Formula; Symmetry; Case; Theory; Remark; Result
bare W(110); -; "band of the C-H stretch of CH bonded to two C and W (the 2nd highest in wavenumber of 3 such; one mode per cell) at the reacting site after the step aniline → NHPh* + H* (aniline dissociates at a bond to H), 1.1 nm² cell"; rev-vdW-DF2; the product may have lower forms; mean length of the stretching bonds 1.096 Å
rutile GeO2; P42/mnm; Sc on Ge's site, net spin 1 μB at charge 0 and 0 μB at charge -1; DD-r2SCAN; such values missed their lab check; "vertical emission energy if radiative (electron capture at charge 0) 2.62 eV; vertical photoionization energy (hole release from charge 0) 2.38 eV"
amorphous oxide of Ga and Zn in the atomic ratio 1:1; -; "O atom (neighbours Ga at 1.85 Å (which has 4 O), Ga at 1.86 Å (5 O), Zn at 2.00 Å (4 O); 1.65 Å from the defect) at an O vacancy (charge +2; the missing O was bonded to 2 Ga and 1 Zn; nearest metals Zn at 1.8 Å, Ga at 2.0 Å, Ga at 2.4 Å, Ga at 3.0 Å and Zn at 3.2 Å)"; LAK with a full core hole on r2SCAN geometries; "such values missed their lab check; a learned potential made the glass"; "shift of the onset of the O K-edge absorption (relative to the same atom without the defect) 0.07 eV; shift of the centroid of the O K-edge absorption (relative to the same atom without the defect) 0.02 eV"
ordered GeSe0.75S0.25; P-1, #2; Rh_Ge center, at the 2i position of the ordered alloy, a site surrounded by 1 S and 2 Se atoms at 2.53 Å on average; DFT-HSE06; a charge may not be stable; lowest stable charge -3 e
(EtCp)2Ru adsorbed on clean Mo(110); -; intact molecule, surface coverage 0.89 nm^-2; rev-vdW-DF2; "the same calculation in r2SCAN+rVV10 missed its lab check; partly dissociated, with a bond stretched by over 18%"; adsorption energy (negative if bound) -3.58 eV
aqueous [Ge(C3H4O3)(OH)4]²⁻; -; "octahedral, singlet, ligand bound by 1 alcohol O and 1 carboxyl O; ligand, in any protonation state: L-lactate"; ωB97M-V/SMD//B3LYP-D4 with no outer waters; -; "HOMO energy -9.365 eV; LUMO energy (may be a diffuse state) 0.907 eV; continuum solvation energy -858.0 kJ/mol; dipole moment (about the center of mass) 5.07 D"
elementary step Co(CO)4* → Co(CO)3* + CO* on CoSi(100) (Co/Si termination) precovered with 5.1 CH3 per nm²; -; periodic surface cell of 1.17 square nanometres; r2SCAN+rVV10//rev-vdW-DF2; "the same calculation in rev-vdW-DF2 missed its lab check on clean surfaces' barriers; a pose with a barely broken bond is lower; an adsorbed state may be short-lived; it may split as it lands; the barrier may be too low, as DFT didn't follow the whole path; no saddle was found on the path; the slab's lower magnetic state isn't used; the top lies below the separated reactants or products"; energy of the proposed path's top above the adsorbed reactant -0.03 eV
cristobalite-like GeSe2; I-42d; interstitial Ag; r2SCAN+rVV10 with HSE06 band edges; "a lower state may be missing; a further charge may be stable"; "highest stable charge 1 e; lowest stable charge -1 e"
Si2N2O; -; lattice N atom given an initial recoil energy, single 20.6 eV recoil event, 200-atom sinoite supercell with a > b > c at 0 K, struck atom 3-fold coordinated by Si, momentum along [-0.82 0.89 1], at 38° to the direction of a bonded atom, initial line of flight passing 1.0 Å from the O atom 2.5 Å ahead; r2SCAN molecular dynamics; -; distance of the struck atom from its site (at 294.42 fs) 3.20 Å
the reaction (CH3)2NNH2* → N(CH3)2* + NH2* on Ir(111) precovered with 1.9 (Cp) per nm²; -; 1.61 nm² cell; RPBE//rev-vdW-DF2; "the layer has a lower arrangement that the search missed; the clean surface's cell may differ in width"; energy of the transition state less that on the clean surface, both relative to the gas 0.76 eV
gaseous CoFCl; -; name: chlorofluorocobalt; binary-encounter-Bethe (BEB) theory on G0W0 levels//ωB97X-D3(BJ); not checked against measurements; "total electron-impact ionization cross section at 12 eV 0.0397 Å²; total electron-impact ionization cross section at 15 eV 0.651 Å²; total electron-impact ionization cross section at 20 eV 2.12 Å²; total electron-impact ionization cross section at 30 eV 4.30 Å²; total electron-impact ionization cross section at 50 eV 6.45 Å²; total electron-impact ionization cross section at 70 eV 7.22 Å²"
the aqueous cleavage of the Si-H bond of SiH(SiH3)2-H (a cluster model of silicon) by HF; -; 1 further explicit water, etchant at 1 mol/L, direct path with no adduct; r2SCAN-D4/SMD//B3LYP-D4; "this method missed its lab check; the change with temperature is unreliable"; log10 of the Eyring rate per bond in s⁻¹ (80 °C, 1 mol/L of etchant) -7.9
diamond-cubic Ge; Fd-3m; N on Ge's site next to Sn on Ge's site, at the measured lattice, charge +1, C3v symmetry, atom: the defect's N, with 3 Ge and 1 Sn as neighbours; DFT-r2SCAN; -; "on-site force constant (stiffest axis, with all other atoms held) 8.47 eV/Å²; on-site force constant (middle axis, with all other atoms held) 7.67 eV/Å²; on-site force constant (softest axis, with all other atoms held) 7.63 eV/Å²"
a single Ga adatom on Pt(100); -; -; transition-state theory on PBEsol with r2SCAN+rVV10's prefactor; "the same calculation in r2SCAN+rVV10 missed its lab check on barriers; the prefactor is assumed, and may be tenfold off"; "rate per path of exchange with a surface atom (25 °C) 8.3 s⁻¹; rate per path of exchange with a surface atom (100 °C) 2000 s⁻¹; rate per path of exchange with a surface atom (250 °C) 1.1e+06 s⁻¹; rate per path of exchange with a surface atom (400 °C) 3.4e+07 s⁻¹"
Cl segregated to the coincidence interface between Ru(0001) and O-terminated alpha-quartz SiO2(0001); -; substituting for Ru 0.2 Å from the interface plane, towards the SiO2, one solute atom per 0.82 nm², matched at 13:4 surface cells, rotated by 13.9°, SiO2 strained by -0.9% and -0.9%; DFT-r2SCAN; "not checked against measurements; an idealized interface, with no sites tried inside the SiO2; a lower, rearranged form isn't counted; may depend strongly on the coverage; the solute relaxes over 1 Å off that site"; segregation energy from a substitutional site in bulk Ru (negative if bound) -3.67 eV
GaP; -; Cd_Ga–Mg_Ga pair, charge -1, spin 1/2, about Cs symmetry, nucleus: Cd with 4 P at 2.48 to 2.52 Å, part of the defect, 2.52 Å from the atom with the most spin; r2SCAN on HSE06 geometries; -; net spin on the atom (in its Voronoi cell) 0.038 electrons